DFT results

A neutral Se vacancy (Vac_Se) in VNi₃Se₄ (space group P4̄3m, #215) (calculated in a cell of 32 atoms) was studied in DFT-HSE06, where its N(E) within ~0.4 eV of EF equals 0.539 states/eV per atom.

Within r2SCAN+rVV10+SOC, Ba₂Au₃Si (space group Pmm2, #25) is found to have a N(E) within ~0.4 eV of EF of 0.521 states/eV per atom.

Within HISS, WTiMo₂Te₈ (space group P6̄m2, #187) is found to have a N(E) within ~0.4 eV of EF of 0.076 states/eV per atom.

A Hg substitutional on Zn (Hg_Zn) in SrPt₂ZnIn (space group I4̄m2, #119) (1/5 substitution) was studied in DFT-r2SCAN, where its N(E) within ~0.4 eV of EF equals 0.414 states/eV per atom.